At the r²SCAN level, LaEuGa<sub>3</sub>O<sub>7</sub> (Cmm2, orthorhombic) shows an enthalpy of formation of -2.66 eV/atom. According to r²SCAN, Y<sub>2</sub>PtAuAl<sub>4</sub> (Amm2, orthorhombic) has an enthalpy of formation of -0.91 eV/atom.